Computed values

With PBEsol, we obtain for the point defect Zr_Ti (14-fold site) in Ga₂Ti₆C (P-62m) (1 in every 18 substituted) a density of states within about 0.4 eV of the Fermi energy of 0.940 states/eV per atom.
With r²SCAN+D3(BJ), we obtain for a sheet of NiTa2Se6 (C2/m) (2 layers) an average nearest-neighbor distance of 2.447 Å, a distance between the outermost atomic planes of 10.01 Å and an average interlayer spacing of 6.263 Å.
Calculations on PdMnTe₄ (C2/m) with PBEsol yield a density of states within about 0.2 eV of the Fermi energy of 0.569 states/eV per atom, a spin polarisation of the electronic states near the Fermi level of -20.28 %, a Hill shear modulus of 24.15 GPa, a polycrystalline Young's modulus (Hill) of 62.65 GPa, a maximum atom-resolved spin moment of 2.772 Bohr magnetons and a VRH Poisson's ratio of 0.297.
Calculations on Fe5C2 (C2/c) with PBEsol yield a density of states within about 0.4 eV of the Fermi energy of 0.943 states/eV per atom, a spin polarisation of the electronic states near the Fermi level of -11.22 % and a maximum atom-resolved spin moment of 1.947 Bohr magnetons.
With vdW-DF-C09, we obtain for Ga₂Pt₂CaBa (C2/m) a density of states within about 0.4 eV of the Fermi energy of 0.565 states/eV per atom.
With MACE-MPA-0 (machine-learned potential), we obtain for the point defect W_Mo in Al₄CuMo (P4/mmm) (1 in every 4 substituted) (remark: doubtful: it relaxed to a cell whose proportions differ from the given one's by over 8%) a ΔE_sub of 0.4 eV.
Calculations on the point defect Na_Mg (site 3 of 3) in Mg₅P₈ (C2/m) (1 in every 20 substituted) with PBEsol yield a ΔE_sub of 1.3 eV.
Calculations on the (010) surface of Ba2Al (C2/m) (9.1 Å film) with HSE06 yield a density of states within about 0.2 eV of the Fermi energy of 0.895 states/eV per atom.
With BEEF-vdW, we obtain for the point defect Ta_W in WScF₆ (Fm-3m) (1 in every 4 substituted) (remark: doubtful: a missing or small moment may come from starting with too little spin, or none) a ΔE_sub of -3.3 eV.
With PBEsol, we obtain for Au₈Ni (I4/mmm) an enthalpy of formation of 0.0 eV/atom.
Calculations on the (001) face of TaZrSi (I4/mmm) (7.3-Å-thick slab) with HSE06 (remark: doubtful: it includes the strain energy of another functional's geometry) yield a surface energy per unit area of 1.9 J m⁻².
Calculations on a neutral Ir vacancy in TiIrCoAl (P4mm) (32-atom cell, from the pure elements) with HSE06 (remark: doubtful: it includes the strain energy of another functional's geometry) yield a ΔEf of 1.7 eV.
With HSE06, we obtain for the (11-20) face of ZnCuLa₂Si₂ (P-6m2) (6.2-Å-thick slab) (remark: doubtful: it includes the strain energy of another functional's geometry) a surface energy per unit area of 1.3 J m⁻².
With HSE06, we obtain for Ru2CoNi2Al5 (P4mm) a theoretical band gap of 0.0 eV.
Calculations on InAgBa₄ (P4/mmm) with HISS yield a theoretical band gap of 0.0 eV.
With HISS, we obtain for the (101) face of Co₄YBaP₄ (P4/mmm) (3.5-Å-thick slab) (remark: doubtful: it includes the strain energy of another functional's geometry) a surface energy per unit area of 0.8 J m⁻².